First-principles data

Compound & System & Method & Remark & Result \\
\hline
a free-standing (001) film of 6 cation layers cut from antipolar orthorhombic (Pbca) HfO2 & indexed on a 10.0 × 5.2 × 5.0 Å cell, with 2 × (O replaced by 2 F) on each face per 52 Å² cell & r2SCAN on r2SCAN+rVV10 geometries & not checked against measurements; the bare film is only metastable & energy change from the bare film (per O replaced by 2 F, taking up HF and giving off H2O, negative if favorable) -2.710 eV \\
vacuum-separated Hf$_{0.5}$Zr$_{0.5}$O$_{2}$ (110) slab containing 6 cation planes and constructed from the tetragonal structure (space group P42/nmc) & indexed on a 3.6 × 3.6 × 5.2 Å cell, Hf and Zr in alternate planes, with 1 × (O replaced by 2 Cl) on each face per 26 Å² cell & r2SCAN on r2SCAN+rVV10 geometries & not checked against measurements; the film left that phase as it relaxed, and what it became depends on the search; the bare film is only metastable & energy change from the bare film (per O replaced by 2 Cl, taking up HCl and giving off H2O, negative if favorable) -1.896 eV \\
slab model of the orthorhombic Pca21 ZrO$_{2}$ (011) surface (free-standing, 8 cation layers) & polar axis c, with 3 H2O taken up on each face per 38 Å² cell & PBEsol on r2SCAN+rVV10 geometries & the same calculation in r2SCAN+rVV10 missed its lab check; includes the effect of the field from its faces' net charge; the bare film is only metastable & energy change from the bare film (per H2O taken up, negative if favorable) -1.305 eV \\